Simulation summary

MoWIr4Al2 in #123 by r2SCAN => volume per atom 14.2 Å^3/atom
AuCu6In in #187 by PET-OMat-S (machine-learned potential) => lowest zone-centre optic mode frequency (negative when imaginary) 45.21 cm⁻¹
CBr4 in I-42m, at 1 GPa by LDA => directional harmonic mean hole mass ⟨1/mh*⟩⁻¹ 0.990 mₑ
InGaZnO4 (IGZO) in #160, (10-10) in-plane biaxial strain of +1.5% by PET-MAD-S 1.6 (machine-learned potential) => strain energy 4.106 meV/atom, average in-plane stress (σxx + σyy)/2 (tensile > 0) 3.702 GPa